Simulation summary

Calculations on Zr on Ga's site in GaAlSb2 (P-4m2) (an ordered alloy) with HSE06 yield a nearest-neighbor Zr-Sb distance (charge state +1) of 2.78 Å and a Δr(Zr) from the lattice site, q = +1 of 0.06 Å.